Simulation summary

LiAgCdSiSe3Te (space group P1); r2SCAN meta-GGA; cell volume per atom 26 Å3/atom